Calculated properties

Ba2RhPt3Ge4 in P-4m2 / DFT (r2SCAN) / interband ε2 (0.5 eV): 43 / interband ε2 (0.75 eV): 37 / interband ε2 (1 eV): 40 / interband ε2 (1.25 eV): 26 / interband ε2 (1.5 eV): 24 / interband ε2 (2 eV): 12
GdEuH₄ in P4/mmm / DFT (r2SCAN) / mean Bader charge (Eu): 1.40 e / mean Bader charge (Gd): 1.69 e / mean Bader charge (H): -0.77 e